Calculated properties

## Ge₃PS₄Y₈ [R3̄m], neutral interstitial P, 32-atom cell, from the pure elements
SevenNet-l3i5 (machine-learned potential) results
formation energy: 0.30 eV

## GaSe₂ [P1̄], sheet, 1 layer
HISS results
electron affinity: 3.59 eV

## SSeSn [C2/m], sheet, 1 layer
PBEsol+D3(BJ) results
computed smallest direct gap: 1.085 eV

## CuAlF6 [R-3]
DFT (PBEsol) results
remark: doubtful
hole mass (harmonic mean over directions): 5.454 m_e

## Pb8Te [I4/mmm], (001) surface, 5.0 Å film
HSEsol results
remark: doubtful
work function: 3.75 eV

## Ba₂O₅RbTa [Immm]
HSE06 hybrid DFT results
computed band gap: 4.82 eV

## Au₄Ca₃Sn [R3̄m], In-on-Au substitution (14-fold site), 1 in 16
DFT (PBEsol) results
density of states within about 0.4 eV of the Fermi level: 0.403 states/eV per atom

## GdNiAl [P-62m], (10-10) surface, 17.7 Å film
HISS results
computed band gap: 0.00 eV

## Cs₂Sb [Pnma], (1 1 0) surface plane, 8.8 Å film
HSE06 hybrid DFT results
ionization energy: 1.41 eV

## Ca₆Sr [R3̄]
r2SCAN meta-GGA results
density of states within about 0.4 eV of the Fermi level: 1.324 states/eV per atom

## RhPt4 [I4/m]
SevenNet-l3i5 (machine-learned potential) results
elastic constant C44: 87.21 GPa
Poisson's ratio (Hill average): 0.379
longitudinal speed of sound in a polycrystal: 4.115 km/s
transverse speed of sound in a polycrystal: 1.818 km/s
elastic Debye temperature: 245.5 K

## RbKCa2Sb2 [P4mm]
HSE06 hybrid DFT results
computed band gap: 2.11 eV

## Au₄BiPd₄ [I4/mmm], (1 1 0) surface plane, 12.3 Å film
HSE06 hybrid DFT results
computed band gap: 0.00 eV

## Bi₂RhTi₄ [C2/c], neutral Bi antisite on the Rh site, 28-atom cell, from the pure elements
TM results
remark: doubtful: it includes the strain energy of another functional's geometry
formation energy: 2.28 eV

## Ru5PtAg4Cu4 [P-1]
optB88-vdW results
remark: doubtful: it includes the strain energy of another functional's geometry
energy of mixing from Pt3Ag2Cu2 and Ru3Ag2Cu2 in the C2/m structure: 11.22 meV/atom

## Mg₂N₃Ta, (100) film, about 10 Å thick ({11-20} on the underlying hexagonal axes), with Cd for the outermost Mg
vdW-DF results
electron affinity: 3.34 eV

## CsPb2Cl5 [Immm], (100) surface, 6.5 Å film
r²SCAN+rVV10 results
ionization energy: 6.23 eV

## Ag₄Cu [P4/nmm], (1 0 0) surface plane, 5.7 Å film
DFT (PBEsol) results
mean distance to the nearest neighbour: 2.635 Å
distance between the film's outermost nuclei: 5.367 Å
shortest distance between two atoms: 2.387 Å

## Hg₃MgSTe₃ [Amm2]
PET-MAD-S 1.6 (machine-learned potential) results
formation energy: -0.41 eV per atom

## Cu₂NbSi₄Zr [P4mm], Sc-on-Zr substitution, 1 in 4
r2SCAN meta-GGA results
density of states within about 0.4 eV of the Fermi level: 0.241 states/eV per atom

## Cu₄PdPt₅ [P4/mmm], (1 1 0) surface plane, 7.7 Å film
MACE-MPA-0 (machine-learned potential) results
surface energy: 1.75 J/m²

## K2AgCuF6 [I4/mmm], neutral F vacancy, 30-atom cell, from the pure elements
r2SCAN meta-GGA results
formation energy: 2.74 eV

## CoCuRu, (10-10) film, about 9 Å thick
r2SCAN meta-GGA results
magnetic moment: 0.90 μB per atom

## SrPdSi [P213], (001) surface, 9.7 Å film
DFT (PBEsol) results
surface energy: 1.19 J/m²